Simulation summary

NaLi$_{4}$F$_{5}$ (space group R$\bar{3}$m); DFT-r2SCAN; modulus of elasticity in shear 48 GPa; modulus of elasticity 117 GPa
Sr2MnAlO5 (space group Pnma); r2SCAN+U; crystal density 4.75 g/cm^3; energy above the lowest-energy combination of other phases 3 meV atom⁻¹
NaHTe (space group P2$_{1}$/m); DFT-HSE06; calculated E$_{g}$^dir 3.02 eV
Sm2Mo2O7 (space group I41/a); DFT-HSE06 (remark: 4f levels left out); HSE06 band gap 0.89 eV
NbIrAl (space group P$\bar{6}$2c); DFT-r2SCAN; average volume per atom 16 A^3/atom
KTlLu$_{2}$O$_{4}$ (space group R$\bar{3}$m); DFT-PBE; crystal density 8.45 g/cm^3; energy above the lowest-energy combination of other phases 49 meV atom⁻¹; cohesive energy (E$_{coh}$) 5.49 eV atom⁻¹
NdPtSb (space group F-43m); DFT-PBE; average volume per atom 26 A^3/atom
RbCaCl$_{3}$ (space group Cmcm); DFT-r2SCAN; crystal density 2.64 g/cm^3; energy above the lowest-energy combination of other phases 7 meV atom⁻¹; cohesive energy (E$_{coh}$) 3.92 eV atom⁻¹
cubic perovskite SrTaO$_{3}$ (space group Pm$\bar{3}$m); DFT-HSE06; ΔE$_{f}$ -2.9 eV atom⁻¹
RbSbF$_{6}$ (space group R$\bar{3}$); G0W0@r2SCAN; minimum direct band gap E$_{g}$ (G0W0 on r2SCAN) 10.54 eV; G₀W₀/r²SCAN gap difference E$_{g}$(direct) − E$_{g}$(fundamental) 0.03 eV
Zr$_{4}$MoBeSi$_{2}$ (space group I4/mcm); DFT-r2SCAN; crystal density 6.21 g/cm^3; energy above the lowest-energy combination of other phases 126 meV atom⁻¹; cohesive energy (E$_{coh}$) 5.75 eV atom⁻¹; electronic density of states at the Fermi level N(E$_{F}$) 0.63 per eV per atom
ZrMoGe (space group P$\bar{6}$2m); DFT-r2SCAN; max. atomic moment 0.58 μ_B; μ_0M_s 0.17 T; abs((N_↑ − N_↓)/(N_↑ + N_↓)) at E$_{F}$ 52 %; min(E$_{non}$-FM) − E$_{FM}$ 19 meV per magnetic atom
CuAlSnS$_{4}$ (space group I$\bar{4}$); DFT-r2SCAN; modulus of elasticity in shear 26 GPa; modulus of elasticity 66 GPa
LiMgF$_{3}$ (space group R$\bar{3}$c); r2SCAN0; calculated electronic band gap 11.2 eV
Cs$_{2}$AgPtCl$_{5}$ (space group P4/mmm); DFT (LDA); crystal density 5.11 g/cm^3
Hf$_{2}$NbO$_{5}$N (space group Cc); DFT-HSE06; ΔE$_{f}$ -2.9 eV atom⁻¹
CdMo6Se8 (space group R-3); DFT-r2SCAN; ΔE$_{f}$ -0.6 eV atom⁻¹
NaLiO (space group R-3); DFT-r2SCAN; ΔE$_{f}$ -1.5 eV atom⁻¹
YAlF$_{6}$ (space group Imma); DFT-PBE; total magnetic moment per atom 0.0 μ_B/atom
Li$_{3}$NbS$_{4}$ (space group I$\bar{4}$3m); HSEsol; average volume per atom 17 A^3/atom
LaRu$_{2}$Zn$_{3}$ (space group P6/mmm); DFT-r2SCAN; average volume per atom 17 A^3/atom
Na$_{2}$ZrO$_{3}$ (space group C2/m); DFT-r2SCAN; calculated electronic band gap 5.0 eV
Ba$_{2}$LaReO$_{6}$ (space group P$\bar{1}$); DFT-r2SCAN; ΔE$_{f}$ -2.8 eV atom⁻¹
EuAg2Si2 (space group I4/mmm); DFT-PBE; crystal density 7.18 g/cm^3; energy above the lowest-energy combination of other phases -24 meV atom⁻¹; cohesive energy (E$_{coh}$) 3.60 eV atom⁻¹; electronic density of states at the Fermi level N(E$_{F}$) 0.54 per eV per atom
CsCr$_{3}$As$_{3}$ (space group P2$_{1}$/m); r2SCAN+rVV10; average volume per atom 24 A^3/atom
NbTeSe (space group C2/m); r2SCAN+D4; average volume per atom 25 A^3/atom
Sr$_{6}$Lu$_{17}$AgO$_{32}$ (space group P1); DFT-HSE06; calculated electronic band gap 4.8 eV
PdSnS$_{2}$ (space group C2/c); DFT-HSE06; calculated electronic band gap 0.3 eV
MnTa$_{3}$O$_{6}$ (space group Immm); r2SCAN+U; ΔE$_{f}$ -2.7 eV atom⁻¹
MnTiI2Cl2 (space group P-3m1); r2SCAN+U+rVV10; calculated E$_{g}$^dir 1.80 eV
NiRhF$_{6}$ (space group R$\bar{3}$); r2SCAN+U; crystal density 4.82 g/cm^3; energy above the lowest-energy combination of other phases -41 meV atom⁻¹
Ti2CoH6 (space group Fm-3m); DFT-r2SCAN; total magnetic moment per atom 0.0 μ_B/atom